Calculated properties

At the harmonic transition-state theory on RPBE//rev-vdW-DF2 level, the reaction Ru(C2H5)Cp(CO)2* → Ru(C2H5)(CO)2* + (Cp)* on Ru(10-15) precovered with 1.8 (Cp) per nm² (1.69 nm² cell) (remark: the barrier may be far too high, as the path may not begin at the reactant's lowest pose; DFT didn't follow the whole path; may be too fast, as any rise to the separated fragments isn't counted) shows a log10(k_f/s⁻¹) at 200 °C of -9.9, a log10(k_f/s⁻¹) at 300 °C of -6.2, a log10(k_f/s⁻¹) at 400 °C of -3.6 and a log10 of the reactive sticking probability at 300 °C, assuming no blocking by the layer of -20.6.
According to harmonic transition-state theory on RPBE//rev-vdW-DF2, the reaction Rh(cod)(Cp)* → Rh(Cp)* + cod* on Rh(111) precovered with 7.6 CO per nm² (1.57 nm² cell, cod: 1,5-cyclooctadiene) (remark: the barrier may be too high, as the path starts above the reactants' lowest state; DFT didn't follow the whole path; may be too fast, as any rise to the separated fragments isn't counted; the reactant is unbound in this method, so this means little) has a log10(k_f/s⁻¹) at 200 °C of -19.9, a log10(k_f/s⁻¹) at 300 °C of -14.1 and a log10(k_f/s⁻¹) at 400 °C of -10.1.